Task: estimate the rev-vdW-DF2 result for OsHBr₄Cl₂ (P-1).
Answer: DOS within ~0.4 eV of E_F 0.485 states/eV per atom, spin polarization P close to the Fermi level -13.19 %, largest atomic spin magnetic moment 1.686 μB and energy relative to the composition-weighted average of OsHBr₆ and OsHCl₆ in their C2/m forms 2.776 meV atom⁻¹

Task: estimate the MN15-L result for V_Rb⁰ in CrLiRbO₄ (P31c) (42-atom supercell).
Answer: net μ_spin per cell 1 μB and largest atomic spin magnetic moment 0.097 μB

Q: What does r²SCAN give for Fe substituting for Mn (next to 8 Mn) in Mn3Co (Fm-3m) (1 in 24) (remark: doubtful: it includes the strain energy of another functional's geometry)?
A: The ΔE_sub is 9.2 eV.

Q: What does HSE give for InIr₂W (P4/mmm)?
A: The calculated energy band gap is 0.0 eV.

Task: estimate the GGA-PBEsol result for a (001)-oriented sodium bifluoride surface (Pnnm) (5.2 Å slab).
Answer: E_vac − E_VBM 7.8 eV

Q: What does r²SCAN give for Mn_Ti in InTi₂ (I4/mmm) (1/18 substitution)?
A: The DOS within ~0.4 eV of E_F is 0.831 states/eV per atom.

Task: estimate the BEEF-vdW result for V_Au⁰ (site 1 of 5) in Au₁₅Pt (P-6m2) (platinum-rich, 32 atoms/cell) (remark: doubtful: it includes the strain energy of another functional's geometry).
Answer: formation energy E_f 0.0 eV

Q: What does r²SCAN give for Sn₂MgO₅ (Cmc2₁)?
A: The a-axis lattice constant is 3.933 angstrom, the b-axis lattice constant is 10.27 angstrom and the cell parameter along the c axis is 10.29 angstrom.

Q: What does vdW-DF3-opt1 give for Pd₁₅SiAl₁₆ (Fm-3m)?
A: The DOS within ~0.4 eV of E_F is 0.299 states/eV per atom.

Q: What does LDA give for Si_Ge⁰ (site 2 of 6) in Ge₁₁Si (P1) (germanium-rich, 36 atoms/cell) (remark: doubtful: it includes the strain energy of another functional's geometry)?
A: The formation energy E_f is -0.1 eV.

Task: estimate the HSE12+SOC result for a (100)-oriented Nb₃Zr₂Hf₂N₇ surface (C2/m) (9.9 Å slab) (remark: doubtful: it includes the strain energy of another functional's geometry).
Answer: surface energy 2.2 J/m^2

Task: estimate the r2SCAN+D4 result for a (11-20)-oriented BeLiAs surface (P6₃mc) (3.8 Å slab).
Answer: E_vac − E_VBM 4.0 eV

Q: What does r²SCAN give for the (010) surface of Ta4CN (C2/m) (9.3 Å film)?
A: The calculated energy band gap is 0.0 eV.

Q: What does TM give for a (110)-oriented ZnMgS₂ surface (I-42d) (9.8 Å slab)?
A: The E_vac − E_VBM is 6.2 eV.

Q: What does v2-sregTM give for a (100)-oriented slab of GaCo₃ (approximately 7 Å thick, with Sn on the outermost Ga sites)?
A: The DOS within ~0.2 eV of E_F is 0.938 states/eV per atom, the spin polarization P close to the Fermi level is -51.20 % and the largest atomic spin magnetic moment is 1.720 μB.

Task: estimate the HSE result for TaZrHf₂Si₂ (Fmm2).
Answer: calculated energy band gap 0.0 eV